First-principles data

According to r2SCAN+rVV10, In-substituted Zn0.67Mg0.33O in the rocksalt structure (cation-site occupancy: 4.17% In, 2.08% compensating vacancies) (zero external stress, random alloy modelled by one Zn29Mg16In2O48 SQS) has a mean Zn charge state from Bader partitioning, positive for electron loss of 1.32 e, a mean Mg charge state from Bader partitioning, positive for electron loss of 1.75 e, a mean In charge state from Bader partitioning, positive for electron loss of 1.92 e and a mean O charge state from Bader partitioning, positive for electron loss of -1.46 e.
According to r2SCAN+rVV10, Sc-substituted Zn0.67Mg0.33O in the rocksalt structure (cation-site occupancy: 12.5% Sc, 6.25% compensating vacancies) (zero external stress, random alloy modelled by one Zn23Mg16Sc6O48 SQS) has a mean Zn charge state from Bader partitioning, positive for electron loss of 1.32 e, a mean Mg charge state from Bader partitioning, positive for electron loss of 1.75 e, a mean Sc charge state from Bader partitioning, positive for electron loss of 2.06 e and a mean O charge state from Bader partitioning, positive for electron loss of -1.47 e.
At the r2SCAN+rVV10 level, (Na, B)-codoped w-ZnO with Na on 16.7% and B on 16.7% of cation sites (zero external stress, random alloy modelled by one Zn32Na8B8O48 SQS) shows a mean Zn charge state from Bader partitioning, positive for electron loss of 1.29 e, a mean Na charge state from Bader partitioning, positive for electron loss of 0.86 e, a mean B charge state from Bader partitioning, positive for electron loss of 2.42 e and a mean O charge state from Bader partitioning, positive for electron loss of -1.41 e.
At the r2SCAN+rVV10 level, wurtzite-type Zn0.67Mg0.33O containing Si at 2.08% of cation sites and charge-balancing cation vacancies at 2.08% of cation sites (zero external stress, random alloy modelled by one Zn30Mg16SiO48 SQS) shows a mean Zn charge state from Bader partitioning, positive for electron loss of 1.28 e, a mean Mg charge state from Bader partitioning, positive for electron loss of 1.74 e, a mean Si charge state from Bader partitioning, positive for electron loss of 3.30 e and a mean O charge state from Bader partitioning, positive for electron loss of -1.45 e.